Task: estimate the HSE result for substitutional tin on the yttrium site (Sn_Y) in orthorhombic yttrium trifluoride in Pnma (remark: this method missed its lab check).
Answer: maximum stable charge state, q_max 1 e

Q: What does r²SCAN with HSE06 band edges give for substitutional erbium on the zinc site (Er_Zn) in inverse spinel zinc orthostannate in P4_122 (substitutional on Wyckoff letter c (multiplicity 4), oxygen coordination number 4, mean neighbour distance 1.99 Å) (remark: a further charge may be stable; this method missed its lab check)?
A: The maximum stable charge state, q_max is 1 e and the lower limit of the stable charge states is 0.00 e.

Task: estimate the HSE result for Be on Ge's site in zinc-blende GeSi in F-43m (remark: a further charge may be stable).
Answer: maximum stable charge state, q_max 0.00 e and lower limit of the stable charge states -2 e

Task: estimate the HSE result for Na on Ge's site in rutile GeO2 in P42/mnm (remark: a further charge may be stable).
Answer: maximum stable charge state, q_max 0.00 e and lower limit of the stable charge states -3 e

Q: What does r²SCAN with HSE06 band edges give for In on Hf's site in HfO2 in Pca21 (remark: a further charge may be stable; this method missed its lab check)?
A: The maximum stable charge state, q_max is 1 e and the lower limit of the stable charge states is -1 e.

Q: What does r²SCAN with HSE06 band edges give for substitutional bismuth on the silicon site (Bi_Si) in sinoite (disilicon dinitride oxide) (remark: a further charge may be stable; this method missed its lab check)?
A: The maximum stable charge state, q_max is 1 e and the lower limit of the stable charge states is -4 e.

Q: What does r²SCAN with HSE06 band edges give for P on Si's site in β-Si3N4 in P63/m (remark: this method missed its lab check)?
A: The maximum stable charge state, q_max is 1 e and the lower limit of the stable charge states is -3 e.

Q: What does r²SCAN with HSE06 band edges give for substitutional phosphorus on the strontium site (P_Sr) in cubic perovskite strontium titanium oxide (remark: a further charge may be stable)?
A: The maximum stable charge state, q_max is 3 e and the lower limit of the stable charge states is 1 e.

Task: estimate the HSE result for substitutional magnesium on the hafnium site (Mg_Hf) in 1T-hafnium disulphide (remark: a further charge may be stable).
Answer: maximum stable charge state, q_max 0.00 e and lower limit of the stable charge states -2 e

Q: What does DD-RSH-CAM give for substitutional tantalum on the beryllium site (Ta_Be) in wurtzite beryllia in P6_3mc?
A: The maximum stable charge state, q_max is 3 e.

Q: What does HSE give for a magnesium substitutional (Mg_Ge) in germanium-I (remark: a further charge may be stable; this method missed its lab check)?
A: The maximum stable charge state, q_max is 0.00 e and the lower limit of the stable charge states is -2 e.

Q: What does HSE give for a chromium interstitial (Cr_i) in zinc-blende gallium(III) arsenide in F-43m (remark: a lower state may be missing; a further charge may be stable; this method missed its lab check)?
A: The maximum stable charge state, q_max is 1 e and the lower limit of the stable charge states is 0.00 e.

Task: estimate the HSE result for Er on In's site in InAl7N8 in Cm (an ordered alloy).
Answer: maximum stable charge state, q_max 1 e and lower limit of the stable charge states 0.00 e

Q: What does HSE give for an arsenic interstitial (As_i) in cubic yttrium(III) oxide (remark: a lower state may be missing; this method missed its lab check)?
A: The maximum stable charge state, q_max is 5 e and the lower limit of the stable charge states is -3 e.

Task: estimate the r²SCAN with HSE06 band edges result for F on O's site in MgAl2O4 spinel in Fd-3m (remark: a charge may not be stable; a further charge may be stable; this method missed its lab check).
Answer: maximum stable charge state, q_max 1 e and lower limit of the stable charge states -1 e

Q: What does DD-RSH-CAM give for interstitial F in β-Ga2O3 in C2/m (remark: a lower state may be missing; the guest may have taken a host atom's site; the carriers may be the host's own; a charge may not be stable; this method missed its lab check)?
A: The maximum stable charge state, q_max is 3 e.